Relaxed structures from a DFT study of Te on As's site at the perfect screw dislocation in GaAs (F-43m)

They can include metastable forms and reference structures, such as a clean host or a free molecule. Learned potentials proposed many of the starting structures, and made any amorphous part.

The defect in the dipole's cell (As287Ga288Te, charge +1), relaxed in r2SCAN:
576
Lattice="21.2493 -19.6576 2.0034 20.655 19.6576 -2.0062 0 0 16.0337" pbc="T T T"
Ga 30.102 10.238 -0.971
As 27.773 9.469 -0.754
Ga 13.839 6.881 -0.676
As 13.843 9.335 -0.745
As 25.461 6.184 -0.562
Ga 16.158 10.161 -0.594
Ga 23.123 10.261 -0.567
As 16.16 12.617 -0.553
Ga 25.43 13.56 -0.592
As 18.51 6.121 -0.505
Ga 20.819 6.963 -0.487
As 20.81 9.419 -0.529
As 23.114 12.718 -0.506
Ga 18.466 13.469 -0.473
Ga 18.539 3.668 -0.361
As 18.441 15.927 -0.325
Ga 20.744 16.782 -0.296
Ga 33.639 0.405 0.033
Ga 40.763 0.407 0.037
As 20.677 19.231 -0.02
Ga 5.795 0.484 0.112
Ga 29.965 0.568 0.319
As 25.697 -3.656 0.387
Ga 14.122 -2.955 0.381
As 5.691 2.923 0.385
Ga 35.99 3.623 0.448
Ga 28.008 -2.808 0.472
As 33.652 2.807 0.638
Ga 8.007 3.695 0.621
As 11.854 -3.882 0.693
As 8.01 6.161 0.734
As 30.401 -6.95 0.839
Ga 11.81 -6.297 0.773
Ga 31.278 6.964 0.91
As 10.335 9.397 0.984
As 31.288 9.419 0.983
As 9.459 -6.966 1.12
Ga 10.331 6.935 1.064
Ga 32.709 -6.162 1.201
As 28.934 6.261 1.22
Ga 12.666 10.165 1.21
As 32.69 -3.672 1.302
As 12.727 2.782 1.33
Ga 28.936 3.842 1.299
Ga 26.613 10.282 1.294
As 15.018 6.087 1.375
Ga 24.298 7 1.45
As 17.326 9.371 1.427
As 24.295 9.456 1.421
As 26.615 12.743 1.364
Ga 14.979 13.443 1.427
Ga 7.043 -2.766 1.528
Ga 15.031 3.629 1.521
As 21.989 6.156 1.525
Ga 17.332 6.915 1.477
Ga 19.637 10.214 1.476
As 19.627 12.671 1.527
Ga 21.936 13.513 1.523
As 4.741 -3.639 1.586
Ga 35.016 -2.938 1.583
As 26.654 2.909 1.58
As 10.713 -0.569 1.659
As 19.709 2.849 1.68
Ga 22.009 3.7 1.666
As 21.9 15.966 1.681
As 34.891 -0.487 1.94
Ga 12.947 0.367 1.917
Ga 26.593 0.442 1.899
As 17.502 -0.454 2.023
As 24.331 -0.397 1.983
Ga 2.298 0.442 2.007
Ga 19.794 0.402 1.969
Ga 37.22 0.394 2.015
As 6.96 -0.332 2.096
As 20.015 -16.802 2.294
Ga 22.321 -15.947 2.308
As 22.194 -3.692 2.287
Ga 17.57 -2.904 2.274
Ga 24.493 -2.836 2.324
As 22.288 -13.495 2.445
As 19.921 -6.987 2.442
Ga 22.231 -6.144 2.445
As 15.269 -3.752 2.403
As 37.173 2.825 2.397
Ga 4.54 3.733 2.407
Ga 17.63 -12.736 2.493
Ga 24.6 -12.659 2.518
As 17.619 -10.281 2.543
As 24.594 -10.202 2.547
Ga 19.935 -9.442 2.492
Ga 15.28 -6.205 2.538
As 15.309 -13.575 2.591
As 26.91 -6.905 2.606
As 29.263 -3.627 2.612
Ga 10.613 -2.914 2.612
Ga 26.908 -9.361 2.68
As 9.177 3.012 2.722
Ga 12.964 -9.473 2.759
As 12.969 -7.026 2.773
Ga 29.24 -6.1 2.786
Ga 32.452 3.674 2.782
As 32.47 6.127 2.847
Ga 30.014 0.615 2.93
Ga 30.108 10.254 3.041
Ga 9.079 0.608 3.068
As 11.523 6.105 3.136
As 33.919 -7.038 3.199
Ga 8.288 -6.097 3.189
Ga 11.526 3.637 3.231
As 30.113 3.02 3.259
Ga 13.842 6.912 3.336
Ga 27.774 7.017 3.28
As 13.832 9.374 3.266
As 27.78 9.47 3.272
As 8.315 -3.628 3.362
Ga 31.554 -2.914 3.366
As 25.462 6.191 3.449
Ga 16.151 10.184 3.41
Ga 23.121 10.253 3.442
As 16.145 12.643 3.444
Ga 25.427 13.55 3.408
As 18.505 6.107 3.502
Ga 20.814 6.956 3.519
As 20.808 9.412 3.478
As 23.114 12.708 3.499
Ga 18.456 13.482 3.536
As 36.221 -3.756 3.562
Ga 3.547 -2.833 3.649
As 16.218 2.807 3.584
Ga 18.528 3.652 3.649
Ga 25.48 3.738 3.567
Ga 38.522 -2.905 3.694
As 23.181 2.889 3.689
As 18.426 15.939 3.685
Ga 20.729 16.792 3.717
As 38.456 -0.453 3.949
As 27.898 -0.334 3.878
As 3.393 -0.394 3.994
As 20.957 -0.424 3.998
Ga 16.263 0.369 3.966
Ga 23.231 0.441 3.969
Ga 40.753 0.407 4.003
As 20.638 19.241 3.994
As 13.936 -0.484 4.068
Ga 5.659 0.441 4.077
Ga 33.891 0.38 4.082
As 23.486 -16.769 4.288
Ga 18.836 -15.99 4.33
As 18.737 -3.727 4.293
Ga 21.035 -2.872 4.262
As 31.661 -0.566 4.32
Ga 18.761 -6.179 4.44
As 25.687 -3.64 4.391
Ga 14.078 -2.928 4.388
Ga 27.986 -2.77 4.446
As 5.713 2.908 4.395
As 18.803 -13.537 4.474
As 25.764 -13.472 4.529
Ga 21.118 -12.693 4.457
As 21.106 -10.238 4.498
Ga 23.421 -9.398 4.535
As 16.453 -7.019 4.528
As 23.41 -6.941 4.475
Ga 35.98 3.645 4.466
Ga 14.144 -12.753 4.646
Ga 16.458 -9.472 4.565
Ga 25.724 -6.099 4.564
Ga 28.078 -12.655 4.7
As 14.145 -10.304 4.713
As 28.076 -10.203 4.706
As 11.744 -3.662 4.679
As 33.676 2.795 4.655
Ga 8.001 3.832 4.681
Ga 11.758 -6.146 4.773
As 7.989 6.254 4.758
Ga 30.402 -9.427 4.936
As 30.41 -6.971 4.852
Ga 31.273 6.955 4.916
As 10.339 9.409 4.994
As 31.284 9.411 4.989
As 9.45 -6.942 5.137
Ga 10.335 6.95 5.071
Ga 32.76 -6.304 5.197
As 28.956 6.17 5.242
As 32.803 -3.886 5.278
Ga 12.665 10.175 5.251
Ga 26.601 10.293 5.301
As 12.721 2.732 5.368
Ga 28.943 3.706 5.36
As 15.013 6.069 5.378
As 17.326 9.368 5.423
As 24.29 9.451 5.431
As 26.599 12.743 5.376
Ga 14.98 13.438 5.447
Ga 7.063 -2.809 5.5
Ga 15.028 3.604 5.536
As 21.983 6.157 5.533
Ga 17.328 6.909 5.481
Ga 24.292 6.995 5.461
Ga 19.638 10.214 5.48
As 19.631 12.673 5.527
Ga 21.944 13.518 5.526
As 4.748 -3.655 5.584
Ga 35.07 -2.958 5.584
As 26.633 2.927 5.59
Ga 9.045 0.554 5.672
As 19.708 2.849 5.685
Ga 22.008 3.704 5.669
As 21.915 15.975 5.678
As 35.143 -0.508 5.939
Ga 19.776 0.4 5.946
Ga 26.732 0.488 5.861
As 17.496 -0.462 5.97
As 6.837 -0.389 6.025
As 24.432 -0.38 5.986
Ga 2.281 0.441 6.05
Ga 37.382 0.383 6.02
Ga 12.852 0.326 6.132
As 20.011 -16.805 6.297
Ga 22.315 -15.956 6.31
As 22.207 -3.682 6.303
Ga 17.56 -2.909 6.268
Ga 24.508 -2.822 6.341
As 15.261 -3.761 6.383
As 37.197 2.816 6.389
Ga 4.535 3.73 6.389
As 22.288 -13.503 6.45
Ga 17.632 -12.728 6.504
Ga 24.6 -12.662 6.526
Ga 19.938 -9.435 6.503
As 19.928 -6.98 6.455
Ga 15.277 -6.213 6.533
Ga 22.239 -6.137 6.457
As 15.316 -13.56 6.614
As 17.624 -10.273 6.556
As 24.589 -10.208 6.554
As 26.898 -6.93 6.608
As 29.218 -3.655 6.587
Ga 12.959 -9.477 6.734
Ga 26.907 -9.388 6.682
As 12.959 -7.025 6.72
As 9.172 2.867 6.654
Ga 29.216 -6.115 6.78
Ga 10.611 -3.015 6.826
Ga 32.425 3.655 6.794
As 31.641 -0.591 6.907
As 32.456 6.115 6.855
Ga 30.101 10.241 7.048
As 10.698 -0.591 7.083
As 11.508 6.098 7.139
Ga 8.267 -6.104 7.21
Ga 31.553 -3.019 7.157
Ga 11.481 3.635 7.205
As 33.913 -7.027 7.266
As 30.118 2.88 7.34
Ga 13.839 6.882 7.34
Ga 27.765 7.025 7.254
As 13.843 9.336 7.269
As 27.772 9.47 7.264
As 8.272 -3.649 7.402
Ga 16.159 10.161 7.414
Ga 23.123 10.262 7.45
As 16.163 12.616 7.441
Ga 25.43 13.56 7.425
As 18.51 6.121 7.511
As 25.461 6.185 7.455
Ga 20.819 6.963 7.529
As 20.81 9.42 7.487
As 23.114 12.719 7.51
Ga 18.467 13.47 7.542
As 36.217 -3.762 7.596
Ga 3.565 -2.825 7.648
As 16.241 2.814 7.6
Ga 25.474 3.731 7.603
Ga 38.515 -2.908 7.718
As 23.171 2.889 7.694
Ga 18.539 3.669 7.656
As 18.445 15.929 7.687
Ga 20.748 16.783 7.719
Ga 33.794 0.339 7.842
Ga 23.221 0.439 7.94
As 38.455 -0.459 8.018
As 3.492 -0.381 8
As 20.929 -0.42 7.989
As 27.776 -0.388 7.963
Ga 16.428 0.379 7.97
Ga 40.738 0.407 8.041
As 20.678 19.233 7.977
As 14.187 -0.506 8.056
Ga 5.796 0.484 8.127
As 23.477 -16.767 8.299
Ga 18.842 -15.983 8.337
As 18.721 -3.721 8.298
Ga 21.022 -2.868 8.266
Ga 29.98 0.564 8.302
Ga 18.752 -6.175 8.447
As 25.695 -3.657 8.403
Ga 14.123 -2.955 8.398
As 5.691 2.923 8.401
Ga 35.977 3.617 8.443
As 18.811 -13.533 8.481
As 25.765 -13.472 8.539
Ga 21.122 -12.693 8.463
As 21.109 -10.24 8.505
Ga 23.422 -9.402 8.544
As 16.44 -7.013 8.538
As 23.41 -6.948 8.485
Ga 28.005 -2.809 8.483
Ga 16.447 -9.468 8.574
Ga 25.723 -6.112 8.572
As 33.669 2.739 8.624
Ga 8.007 3.694 8.637
Ga 14.128 -12.739 8.656
Ga 28.073 -12.634 8.744
As 14.124 -10.279 8.722
As 28.076 -10.184 8.732
As 11.854 -3.882 8.71
Ga 11.811 -6.296 8.79
As 8.01 6.159 8.751
Ga 30.408 -9.418 8.948
As 30.4 -6.952 8.854
Ga 31.278 6.966 8.923
As 10.334 9.395 9
As 31.288 9.42 9.001
As 9.458 -6.963 9.138
Ga 10.33 6.933 9.08
Ga 32.708 -6.162 9.212
As 28.936 6.26 9.236
Ga 12.665 10.161 9.226
As 32.69 -3.673 9.302
As 12.727 2.782 9.347
Ga 28.94 3.84 9.314
Ga 26.612 10.283 9.311
As 15.017 6.087 9.391
As 17.326 9.372 9.44
As 24.294 9.456 9.438
As 26.615 12.744 9.382
Ga 14.989 13.409 9.428
Ga 7.043 -2.766 9.544
Ga 15.031 3.629 9.537
As 21.988 6.156 9.542
Ga 17.332 6.916 9.492
Ga 24.298 7.001 9.467
Ga 19.637 10.212 9.491
As 19.628 12.669 9.541
Ga 21.937 13.513 9.539
As 4.741 -3.638 9.601
Ga 35.017 -2.937 9.581
As 26.655 2.91 9.596
As 10.713 -0.569 9.675
As 19.709 2.849 9.697
Ga 22.008 3.701 9.683
As 21.903 15.967 9.696
As 34.898 -0.482 9.893
Ga 12.947 0.367 9.934
Ga 26.593 0.443 9.911
As 17.502 -0.454 10.04
As 24.331 -0.397 9.997
Ga 2.299 0.442 10.017
Ga 19.794 0.403 9.986
Ga 37.224 0.392 10.013
As 6.96 -0.332 10.112
As 20.012 -16.803 10.307
Ga 22.317 -15.949 10.323
As 22.194 -3.692 10.304
Ga 17.57 -2.904 10.291
Ga 24.493 -2.836 10.341
As 15.269 -3.752 10.42
As 37.175 2.825 10.395
Ga 4.54 3.732 10.423
As 22.286 -13.497 10.46
Ga 17.627 -12.739 10.507
Ga 24.598 -12.661 10.534
Ga 19.934 -9.443 10.508
As 19.921 -6.988 10.458
Ga 22.231 -6.144 10.462
As 15.308 -13.579 10.607
As 17.619 -10.283 10.559
As 24.593 -10.203 10.564
As 26.907 -6.907 10.622
Ga 15.28 -6.204 10.555
As 29.256 -3.633 10.626
Ga 10.612 -2.913 10.629
Ga 26.906 -9.364 10.696
As 9.177 3.012 10.739
Ga 12.964 -9.472 10.777
As 12.969 -7.025 10.79
Ga 29.236 -6.106 10.8
Ga 32.46 3.659 10.755
Ga 30.001 0.611 10.912
As 32.472 6.117 10.853
Ga 9.078 0.607 11.085
Ga 30.107 10.254 11.057
As 33.917 -7.042 11.213
Ga 8.287 -6.096 11.206
Ga 11.526 3.637 11.247
As 11.523 6.104 11.153
As 30.12 3.012 11.27
Ga 27.774 7.016 11.294
As 13.832 9.372 11.283
As 27.78 9.47 11.288
As 8.315 -3.627 11.379
Ga 31.549 -2.925 11.355
Ga 13.841 6.91 11.353
Ga 16.153 10.176 11.427
Ga 25.427 13.55 11.426
As 36.249 -3.79 11.535
As 18.503 6.109 11.52
As 25.462 6.191 11.465
Ga 20.813 6.956 11.536
As 20.807 9.412 11.494
Ga 23.12 10.253 11.459
As 16.147 12.635 11.46
As 23.113 12.709 11.516
As 16.217 2.808 11.601
Ga 25.48 3.738 11.582
Ga 18.459 13.472 11.552
Ga 38.543 -2.912 11.715
Ga 3.55 -2.832 11.665
As 23.18 2.889 11.705
Ga 18.527 3.654 11.666
As 18.437 15.931 11.702
Ga 20.74 16.792 11.734
As 38.488 -0.449 11.939
As 27.895 -0.332 11.892
Ga 33.789 0.438 11.932
As 3.391 -0.393 12.007
As 20.957 -0.424 12.014
Ga 16.263 0.37 11.983
Ga 23.231 0.441 11.984
Ga 40.785 0.411 12.007
As 20.645 19.241 12.012
As 13.936 -0.484 12.085
Ga 5.658 0.441 12.092
As 23.486 -16.769 12.302
Ga 18.838 -15.99 12.342
As 18.737 -3.727 12.309
Ga 21.035 -2.872 12.28
As 31.626 -0.579 12.324
As 25.687 -3.64 12.408
Ga 14.078 -2.927 12.405
As 5.712 2.908 12.411
As 18.803 -13.537 12.489
As 25.762 -13.474 12.545
Ga 21.118 -12.693 12.473
As 21.106 -10.238 12.514
As 16.453 -7.02 12.545
As 23.41 -6.941 12.492
Ga 18.761 -6.179 12.457
Ga 27.984 -2.766 12.46
Ga 35.99 3.64 12.455
Ga 16.457 -9.473 12.58
Ga 23.421 -9.398 12.551
Ga 25.724 -6.099 12.582
Ga 14.144 -12.756 12.656
Ga 28.076 -12.659 12.716
As 14.145 -10.307 12.729
As 28.072 -10.207 12.723
As 11.744 -3.662 12.696
As 33.675 2.806 12.656
Ga 8 3.831 12.698
Ga 11.758 -6.145 12.79
As 7.988 6.253 12.775
As 30.399 -6.984 12.869
Ga 31.272 6.95 12.923
Ga 30.397 -9.439 12.953
As 10.337 9.406 13.012
As 31.285 9.407 13.003
Ga 10.334 6.948 13.088
As 9.449 -6.942 13.154
Ga 32.748 -6.335 13.214
As 32.759 -3.914 13.294
As 28.956 6.167 13.256
Ga 12.664 10.169 13.27
Ga 26.6 10.292 13.317
As 12.721 2.732 13.386
Ga 28.943 3.704 13.367
As 15.012 6.069 13.395
As 17.324 9.369 13.445
As 24.29 9.451 13.448
As 26.599 12.743 13.393
Ga 7.063 -2.809 13.518
As 21.983 6.157 13.55
Ga 17.327 6.909 13.5
Ga 24.292 6.995 13.477
Ga 19.638 10.211 13.498
As 19.631 12.67 13.546
Ga 14.988 13.406 13.476
Ga 21.944 13.517 13.544
As 4.748 -3.654 13.602
Ga 35.075 -3.201 13.572
As 26.632 2.927 13.604
Ga 15.028 3.604 13.553
Ga 9.043 0.554 13.69
As 19.708 2.849 13.702
Ga 22.008 3.704 13.686
As 21.916 15.974 13.699
Ga 26.731 0.489 13.876
As 17.496 -0.462 13.987
Te 35.147 -0.526 13.974
As 6.835 -0.389 14.042
As 24.432 -0.38 14.003
Ga 19.776 0.4 13.962
Ga 37.582 0.461 14.037
Ga 12.852 0.326 14.149
Ga 2.288 0.442 14.067
As 20.017 -16.802 14.309
Ga 22.322 -15.953 14.326
As 22.208 -3.682 14.32
Ga 17.56 -2.909 14.285
As 15.261 -3.761 14.4
Ga 24.509 -2.822 14.358
As 37.211 2.853 14.402
Ga 4.537 3.731 14.406
As 22.291 -13.5 14.466
Ga 17.633 -12.728 14.517
Ga 24.603 -12.66 14.543
Ga 19.938 -9.435 14.52
As 19.927 -6.98 14.472
Ga 15.276 -6.214 14.55
Ga 22.239 -6.137 14.474
As 15.315 -13.564 14.627
As 17.623 -10.274 14.572
As 24.59 -10.206 14.571
As 26.899 -6.927 14.625
As 29.223 -3.65 14.605
Ga 12.959 -9.479 14.749
Ga 26.909 -9.386 14.699
As 12.959 -7.026 14.737
As 9.172 2.867 14.671
Ga 29.219 -6.113 14.8
Ga 10.61 -3.015 14.843
Ga 32.401 3.66 14.812
As 31.617 -0.588 14.946
As 32.454 6.118 14.866
As 10.697 -0.591 15.1
Ga 8.267 -6.105 15.227
Ga 31.557 -3.022 15.2
Ga 11.481 3.635 15.223
As 11.508 6.097 15.157
As 33.911 -7.034 15.286
Ga 27.766 7.024 15.269
As 8.272 -3.649 15.42
As 30.105 2.874 15.356
As 36.226 -3.793 15.637
As 16.241 2.814 15.617
Ga 25.474 3.731 15.619
Ga 38.526 -2.92 15.728
Ga 3.566 -2.824 15.667
As 23.171 2.889 15.711
As 3.491 -0.381 16.021
As 20.93 -0.42 16.006
As 27.77 -0.387 15.982
Ga 16.427 0.378 15.987
Ga 23.222 0.439 15.957
As 14.187 -0.506 16.073
As 38.48 -0.468 16.064
As 23.479 -16.766 16.316
As 18.721 -3.721 16.314
Ga 21.022 -2.868 16.283
Ga 18.866 -15.963 16.354
As 18.817 -13.519 16.497
Ga 21.13 -12.686 16.48
As 21.111 -10.235 16.522
As 23.411 -6.945 16.502
Ga 18.751 -6.175 16.464
As 25.766 -13.471 16.556
Ga 16.446 -9.47 16.59
Ga 23.424 -9.399 16.561
As 16.439 -7.014 16.554
Ga 25.725 -6.11 16.59
Ga 14.129 -12.743 16.669
As 14.123 -10.282 16.737
As 28.076 -10.183 16.749
Ga 28.074 -12.633 16.761
Ga 30.409 -9.417 16.966
